Calculations on the band of the bend of OH bonded to Hf and Si (mixed with the Si-O stretch of OH bonded to Si; bend of OH bonded to Si; the higher in wavenumber of 2 such; 2 modes per cell) at the reacting site before the step Hf-O-H* + SiCl4 → Hf-O-SiCl3* + HCl (earlier: HfCl4 binds at O-H and loses Cl as HCl, then H2O replaces the grafted group's Cl with OH, releasing HCl (three times)) on (101) surface of α-cristobalite SiO<sub>2</sub> with 4.9 Q³ silanols/nm² (1.6 nm² supercell) with r2SCAN+rVV10 (remark: such values missed their lab check in r2SCAN+rVV10) yield a harmonic wavenumber of the band's lowest mode of 996 cm-1, a harmonic wavenumber of the band's highest mode of 1015 cm-1, a harmonic wavenumber (as seen by a field normal to the surface) of 996 cm-1 and a harmonic wavenumber (as seen by a field parallel to the surface) of 1005 cm-1.
With r2SCAN+rVV10, we obtain for the band of the bend of OH bonded to three Rh (mixed with the antisymmetric Rh-O stretch of OH bonded to three Rh; 2 modes per cell) at the reacting site after the step H2O → OH* + H* (H2O dissociates at a bond to H) on clean Rh(111) surface (1.0 nm² supercell) (remark: such values missed their lab check in r2SCAN+rVV10; the product may have lower forms) a harmonic wavenumber of the band's lowest mode of 492 cm-1 and a harmonic wavenumber of the band's highest mode of 501 cm-1.
With r2SCAN+rVV10, we obtain for the band of the C-H stretch of CH3 bonded to N (the lower in wavenumber of 2 such; 3 modes per cell) at the reacting site after the step Ti(NMe2)4 → Ti(NMe2)3* + NMe2* on bare Ir(111) (1.0 nm² cell) (remark: such values missed their lab check in r2SCAN+rVV10; the product may have lower forms) a harmonic wavenumber of the band's lowest mode of 2856 cm-1 and a harmonic wavenumber of the band's highest mode of 2902 cm-1.
With r2SCAN+rVV10, we obtain for the band of the rock of CH3 bonded to Ru and Si (mixed with the rock of CH3 bonded to Si; the 3rd highest in wavenumber of 3 such; 3 modes per cell) at the reacting site after the step SiHMe3 → SiMe3* + H* on clean Ru(0001) surface (1.0 nm² supercell) (remark: such values missed their lab check in r2SCAN+rVV10; the product may have lower forms) a harmonic wavenumber of the band's lowest mode of 673 cm-1 and a harmonic wavenumber of the band's highest mode of 712 cm-1.
Calculations on the band of the Si-N stretch of NH2 bonded to Si (2 modes per cell) at the reacting site after the step N-H* + Mo(NtBu)2(NMe2)2 → N-Mo(NtBu)2(NMe2)* + HNMe2 on β-Si<sub>3</sub>N<sub>4</sub>(0001) with 6.0 NH<sub>2</sub>/nm² and 6.0 NH/nm² (1.5 nm² supercell) with r2SCAN+rVV10 (remark: such values missed their lab check in r2SCAN+rVV10; the product may have lower forms) yield a harmonic wavenumber of the band's lowest mode of 842 cm-1 and a harmonic wavenumber of the band's highest mode of 851 cm-1.
Calculations on the band of the rock of CH3 bonded to C (mixed with the C-C stretch of CH3 bonded to C; the higher in wavenumber of 2 such; 2 modes per cell) at the reacting site after the step N-H* + Hf(NEtMe)4 → N-Hf(NEtMe)3* + HNEtMe on Si(100)-(2×1) with coadsorbed NH<sub>2</sub> and H (one pair per dimer, all NH<sub>2</sub> along one edge of the dimer row) (1.2 nm² supercell) with r2SCAN+rVV10 (remark: the product may have lower forms) yield a harmonic wavenumber of the band's lowest mode of 1063 cm-1 and a harmonic wavenumber of the band's highest mode of 1069 cm-1.